- orthorhombic La2Ni2Zn (space group No. 71): DFT (PBEsol) electron-phonon coupling strength λ 0.737, electron mean free path at room temperature 2.491 nm
- orthorhombic ZrWN (space group No. 74): r2SCAN meta-GGA electron-phonon coupling strength λ 0.454, electron mean free path at room temperature 5.784 nm
- rock-salt TaC (space group No. 225), [001]–[110] shear strain: +1.5%: DFT (PBEsol) electron-phonon coupling strength λ 0.767, electron mean free path at room temperature 4.715 nm; vs measured: unstrained TaC (Fm-3m): electron–phonon coupling constant = 0.62
- orthorhombic La2RuGe (space group No. 38): r2SCAN meta-GGA electron-phonon coupling strength λ 0.494, electron mean free path at room temperature 3.812 nm
- monoclinic LaGaAl (space group No. 12): r2SCAN meta-GGA electron-phonon coupling strength λ 0.433, electron mean free path at room temperature 4.787 nm
- cubic Zr6CuIn (space group No. 200): r2SCAN meta-GGA electron-phonon coupling strength λ 0.595, electron mean free path at room temperature 3.788 nm
- orthorhombic In (space group No. 63): DFT (PBEsol) electron-phonon coupling strength λ 1.269, electron mean free path at room temperature 6.482 nm; vs measured: In (I4/mmm): electron–phonon coupling constant = 0.81
- V2AlC MAX phase (space group No. 194), -1.5% biaxial (10-10) strain at constant perpendicular cell length: DFT (PBEsol) electron-phonon coupling strength λ 0.257, electron mean free path at room temperature 8.789 nm
- orthorhombic Rh3Pt (space group No. 65): DFT (PBEsol) electron-phonon coupling strength λ 0.395, electron mean free path at room temperature 6.531 nm
- ScRhCu4 (space group F-43m): r2SCAN meta-GGA electron-phonon coupling strength λ 0.298, electron mean free path at room temperature 5.854 nm
- cubic TiV2Au (space group No. 216), cell parameters taken from TiV2Ir: DFT (PBEsol) electron-phonon coupling strength λ 0.475, electron mean free path at room temperature 2.504 nm
- orthorhombic Ta3W2Mo (space group No. 35): r2SCAN meta-GGA electron-phonon coupling strength λ 0.446, electron mean free path at room temperature 8.789 nm
- orthorhombic W3MoC4 (space group No. 35): r2SCAN meta-GGA electron-phonon coupling strength λ 0.164, electron mean free path at room temperature 22.54 nm
- orthorhombic Ti2TaPd3Ge3 (space group No. 38): r2SCAN meta-GGA (remark: doubtful) electron-phonon coupling strength λ 0.292, electron mean free path at room temperature 3.687 nm
- beta-LiAl, biaxially strained by +0.75% in the (110) plane: r2SCAN meta-GGA electron-phonon coupling strength λ 0.230, electron mean free path at room temperature 13.94 nm
- orthorhombic WMoGe4 (space group No. 65): r2SCAN meta-GGA electron-phonon coupling strength λ 0.110, electron mean free path at room temperature 21.80 nm